Within DFT (PBE), LiLa3 (space group Pm-3m) is found to have a crystal density of 5.25 g cm⁻³, a cohesive energy (E$_{coh}$) of 3.44 eV per atom and an electronic density of states at the Fermi level N(E$_{F}$) of 1.59 per eV per atom.